## K3Ta2SbO9 [P-3m1]
MVS results
calculated bandgap energy: 3.80 eV

## Mo₂GeSi₃ [No. 5]
DFT (PBEsol) results
E_f: -0.41 eV per atom

## PtBaSO₆ [No. 149]
r2SCAN+D3(BJ) results
electron band mass: 2.21 m0

## In₂CdGeN₄ [No. 121]
PET-MAD-S 1.6+D3(BJ) (machine-learned potential) results
K0: 150 GPa